Calculated properties

We ran r2SCAN on the La-Ir-Sn compound LaIr2Sn2 (P4/nmm, no. 129) and found that its total magnetic moment per atom is 0.00 μ_B/atom. When ruthenium platinum phosphide (RuPtP) (Pnma, no. 62) is calculated with r2SCAN, the total magnetic moment per atom is 0.00 μ_B/atom. We ran r2SCAN on the Sr-Rh-Ga compound SrRhGa (P4/nmm, no. 129) and found that its total magnetic moment per atom is 0.00 μ_B/atom. When Cs2PdCl2F2 (Cmmm) is calculated with r2SCAN+rVV10, the total magnetic moment per atom is 0.00 μ_B/atom. When Zr2ReOs (Fm-3m) is calculated with r2SCAN, the total magnetic moment per atom is 0.00 μ_B/atom. We ran r2SCAN+rVV10 on NiPtO4 (P2/m) and found that its total magnetic moment per atom is 0.00 μ_B/atom. We ran r2SCAN+rVV10 on potassium gold zirconium telluride (K2Au2ZrTe4) (C222, no. 21) and found that its total magnetic moment per atom is 0.00 μ_B/atom. When potassium iridium telluride (KIrTe2) (R-3m, no. 166) is calculated with r2SCAN+rVV10, the total magnetic moment per atom is 0.00 μ_B/atom.